Simulation summary

Task: estimate the MS2 result for Ti2N in P-3m1 (on the lattice of Ti2O).
Answer: density of states within about 0.2 eV of the Fermi level 0.954 states/eV per atom and mean Fermi velocity 2.298 10⁵ m/s

Q: What does DFT (r2SCAN) give for NbMoRu6 in P4/mmm (biaxially strained by +3% in the (001) plane, cell otherwise fixed)?
A: The density of states within about 0.2 eV of the Fermi level is 1.087 states/eV per atom, the energy relative to the unstrained cell is 48.78 meV/atom and the mean in-plane stress, positive in tension is 17.21 GPa.

Q: What does optB88-vdW give for WTaS2Se2 in P-6m2 (under +1.12% shear between [11-20] and [0001])?
A: The density of states within about 0.2 eV of the Fermi level is 0.437 states/eV per atom, the energy relative to the unstrained cell is 0.080 meV/atom and the shear stress is 0.110 GPa.

Q: What does DFT (r2SCAN) give for PbHfH6 in C2/m (keeping the CaHfH6 lattice)?
A: The density of states within about 0.2 eV of the Fermi level is 0.073 states/eV per atom.

Task: estimate the DFT (r2SCAN) result for In2CuSn in P4/mmm.
Answer: density of states within about 0.2 eV of the Fermi level 0.405 states/eV per atom and mean Fermi velocity 8.476 10⁵ m/s

Q: What does DFT (PBEsol) give for AuAlSe2 in P3m1?
A: The density of states within about 0.2 eV of the Fermi level is 0.261 states/eV per atom and the mean Fermi velocity is 2.513 10⁵ m/s.

Q: What does LAK give for Li2CuGe in F-43m?
A: The density of states within about 0.2 eV of the Fermi level is 0.250 states/eV per atom and the mean Fermi velocity is 9.698 10⁵ m/s.

Q: What does DFT-LDA give for CdSnSSe in P4/mmm (keeping the PbSnSSe lattice)?
A: The density of states within about 0.2 eV of the Fermi level is 0.197 states/eV per atom and the mean Fermi velocity is 6.994 10⁵ m/s.

Task: estimate the r2SCAN+D3(BJ) result for MoReTe4 in Cm.
Answer: density of states within about 0.2 eV of the Fermi level 0.383 states/eV per atom

Task: estimate the SCAN result for SnGeSi in C2/m ((001) plane strained biaxially by +1%).
Answer: density of states within about 0.2 eV of the Fermi level 0.056 states/eV per atom

Task: estimate the DFT (PBE) result for Fe2Pt2Co3 in I4/mmm (+3% biaxial strain in the (100) plane).
Answer: density of states within about 0.2 eV of the Fermi level 1.074 states/eV per atom, spin polarisation near the Fermi level -67.02 %, largest spin moment on one atom 2.823 μB and mean in-plane stress, positive in tension 10.18 GPa

Task: estimate the DFT-LDA result for Ti3Ni3Al2 in Pm ((001) plane strained biaxially by -1%).
Answer: density of states within about 0.2 eV of the Fermi level 0.863 states/eV per atom